{"compound": "4H-SiC(0001):H, one H per outermost Si atom", "system": "recoil ejection of C from the surface, kick along the outward normal to the C atom, which has 4 C-Si bonds to the surface and lies 2.10 Å below the highest atom, 0.98 nm² cell at 0 K, one trajectory after a recoil of 19.71 eV", "method": "r2SCAN molecular dynamics", "outward z-displacement of C at time 3.08 fs [Å]": 0.54, "outward z-displacement of C at time 6.42 fs [Å]": 1.07, "outward z-displacement of C at time 9.5 fs [Å]": 1.52, "outward z-displacement of C at time 13.89 fs [Å]": 2.05, "outward z-displacement of C at time 18.87 fs [Å]": 2.54, "outward z-displacement of C at time 25.56 fs [Å]": 3.07}